Computed values

At the r2SCAN on r2SCAN+rVV10 geometries level, a vacuum-separated ZrO$_2$ (001) slab containing 6 cation layers and constructed from the monoclinic structure (space group P21/c) (2×1 cell, bare, doped with 2 Al for Zr and 1 O vacancy per 54 Å² cell, dopants in the outermost cation layer) (remark: the same calculation in r2SCAN+rVV10 missed its lab check; the doped film is only metastable with the dopants in the middle) shows a segregation energy E$_{seg}$ relative to the slab centre (negative = favourable) of -0.819 eV per Al.